First-principles data

Within BLYP, Sn substituting for Ga in Fe4CoGa (P4/mmm) (1 in 4) is found to have a D(E) averaged from about 0.4 eV below to about 0.4 eV above EF of 0.874 states/eV per atom, a spin polarization near the Fermi level of -42.10 %, a total spin magnetic moment of the cell of 42.71 Bohr magnetons and a maximum local spin moment of 2.622 Bohr magnetons. Hf on the Zr site in Zr2MoB6 (P6/mmm, no. 191) (1 out of 12) was studied in HSE06, where its D(E) averaged from about 0.4 eV below to about 0.4 eV above EF equals 0.282 states/eV per atom. Within r2SCAN+rVV10, As substituting for Sb in Sc4SbS3 (P63/mmc) (1 in 6) is found to have a D(E) averaged from about 0.4 eV below to about 0.4 eV above EF of 0.453 states/eV per atom. Within GGA-PBEsol, Ta9Ni2S6 (P-62m, no. 189) is found to have a D(E) averaged from about 0.4 eV below to about 0.4 eV above EF of 0.453 states/eV per atom. Within HSE06, In on the Al site (5-fold site) in CaPt4Al6 (P-6m2, no. 187) (1 out of 18) is found to have a D(E) averaged from about 0.4 eV below to about 0.4 eV above EF of 0.298 states/eV per atom. Pb substituting for Sn (9-fold site) in LaRh6Sn4 (P-6m2) (1 in 12) was studied in MS-B86bl, where its D(E) averaged from about 0.4 eV below to about 0.4 eV above EF equals 0.495 states/eV per atom. HfZrSe2Te2 (P-3m1, no. 164) was studied in LDA, where its D(E) averaged from about 0.4 eV below to about 0.4 eV above EF equals 0.239 states/eV per atom. Within GGA-PBEsol, KBaTa2O6 (Fm-3m, no. 225) is found to have a D(E) averaged from about 0.4 eV below to about 0.4 eV above EF of 0.168 states/eV per atom. Within r²SCAN, As substituting for Si (site 2 of 4) in Ba2Mg3Si4 (P-1) (1 in 16) is found to have a D(E) averaged from about 0.4 eV below to about 0.4 eV above EF of 0.235 states/eV per atom. Within r²SCAN, a neutral Ni antisite on the Al site (site 1 of 6) in Ta2NbNi3Al6 (Cm, no. 8) (36-atom host supercell) is found to have a D(E) averaged from about 0.4 eV below to about 0.4 eV above EF of 0.622 states/eV per atom. Ti substituting for Sc in ScZrRuGa (P4mm) (1 in 8) was studied in HSE06, where its D(E) averaged from about 0.4 eV below to about 0.4 eV above EF equals 0.278 states/eV per atom. In on the Sn site in La3RhAl3Sn2 (P31m, no. 157) (1 out of 6) was studied in rev-vdW-DF2, where its D(E) averaged from about 0.4 eV below to about 0.4 eV above EF equals 0.490 states/eV per atom. Ti on the Zr site in ZrCoSi (Pnma, no. 62) (1 out of 8) was studied in GGA-PBEsol, where its D(E) averaged from about 0.4 eV below to about 0.4 eV above EF equals 0.717 states/eV per atom. Si7C5Ge2 (Imm2, no. 44) was studied in LDA, where its D(E) averaged from about 0.4 eV below to about 0.4 eV above EF equals 0.123 states/eV per atom. As on the S site in CoRh2S4 (Fd-3m, no. 227) (12.5% As substitution) was studied in GGA-PBEsol, where its D(E) averaged from about 0.4 eV below to about 0.4 eV above EF equals 0.540 states/eV per atom. Within SOGGA, a neutral Nb vacancy (14-fold site) in Nb3In (P4/mmm) (32-atom cell) is found to have a D(E) averaged from about 0.4 eV below to about 0.4 eV above EF of 0.742 states/eV per atom. Within r²SCAN, vanadium on the Fe site (next to 4 Fe and 4 Ga) in D03 Fe3Ga (1 out of 24) (remark: doubtful) is found to have a D(E) averaged from about 0.4 eV below to about 0.4 eV above EF of 0.709 states/eV per atom, a spin polarization near the Fermi level of -53.64 %, a total spin magnetic moment of the cell of 56.93 Bohr magnetons and a maximum local spin moment of 2.756 Bohr magnetons. Within HSE06+D3(BJ), Cl on the Br site in Ca3Cu2O4Br2 (I4/mmm, no. 139) (25% Cl substitution) is found to have a D(E) averaged from about 0.4 eV below to about 0.4 eV above EF of 0.116 states/eV per atom. H on the O site in La3BiO (R-3m, no. 166) (1 out of 9) was studied in r²SCAN, where its D(E) averaged from about 0.4 eV below to about 0.4 eV above EF equals 1.014 states/eV per atom. Ga on the Co site (site 2 of 2) in C14 TaCo2 (P63/mmc, no. 194) (4.17% Ga substitution) was studied in HSE06, where its D(E) averaged from about 0.4 eV below to about 0.4 eV above EF equals 0.418 states/eV per atom, its spin polarization near the Fermi level equals 22.67 %, its total spin magnetic moment of the cell equals 51.6 Bohr magnetons and its maximum local spin moment equals 2.226 Bohr magnetons. Within r²SCAN, Hf on the Zr site in Zr2S (P63/mmc, no. 194) (1 out of 16) is found to have a D(E) averaged from about 0.4 eV below to about 0.4 eV above EF of 0.470 states/eV per atom. Sc3SeTe2 (C2/m, no. 12) was studied in r²SCAN, where its D(E) averaged from about 0.4 eV below to about 0.4 eV above EF equals 0.648 states/eV per atom. Within GGA-PBEsol, Ag on the Au site (site 2 of 3) in Sr2Au4ZnAl3 (P-4m2, no. 115) (5% Ag substitution) is found to have a D(E) averaged from about 0.4 eV below to about 0.4 eV above EF of 0.489 states/eV per atom. Pb on the Ga site (site 2 of 2) in Sc9Ga3O2 (P-3m1, no. 164) (1 out of 6) was studied in HSE03, where its D(E) averaged from about 0.4 eV below to about 0.4 eV above EF equals 0.783 states/eV per atom. Y2PtPd5 (Pbam) was studied in LDA, where its D(E) averaged from about 0.4 eV below to about 0.4 eV above EF equals 0.591 states/eV per atom. Within vdW-DF2, Ti on the Ta site in TaNb5C3 (R3, no. 146) (1 out of 4) is found to have a D(E) averaged from about 0.4 eV below to about 0.4 eV above EF of 0.516 states/eV per atom. Within r2SCAN+SOC, Rh on the Pt site (next to 10 Pt and 2 Ru) in RuPt8 (I4/mmm, no. 139) (1 out of 24) is found to have a D(E) averaged from about 0.4 eV below to about 0.4 eV above EF of 1.386 states/eV per atom. LaIrZn (Pnma, no. 62) was studied in GGA-PBEsol, where its D(E) averaged from about 0.4 eV below to about 0.4 eV above EF equals 0.523 states/eV per atom, its shear modulus (VRH average) equals 32.80 GPa, its polycrystalline Young's modulus (Hill) equals 89.35 GPa, its ν (Hill average) equals 0.362, its vL (polycrystal) equals 3.719 km s⁻¹ and its polycrystalline shear wave velocity equals 1.730 km s⁻¹. Within r2SCAN+SOC, a neutral Ag monovacancy (next to 12 Ag) in Au3Ag5In4 (P3m1, no. 156) (48-atom host supercell) is found to have a D(E) averaged from about 0.4 eV below to about 0.4 eV above EF of 0.295 states/eV per atom. S on the P site in trimolybdenum phosphide (C2, no. 5) (1 out of 8) was studied in BEEF-vdW, where its D(E) averaged from about 0.4 eV below to about 0.4 eV above EF equals 0.721 states/eV per atom. Within r2SCAN+rVV10, a neutral interstitial H atom in Nb2Mo3 (P4/mmm, no. 123) (40-atom host supercell) is found to have a D(E) averaged from about 0.4 eV below to about 0.4 eV above EF of 0.550 states/eV per atom. I substituting for S in Hf2S (P63/mmc) (1 in 8) was studied in GGA-PBEsol, where its D(E) averaged from about 0.4 eV below to about 0.4 eV above EF equals 0.522 states/eV per atom.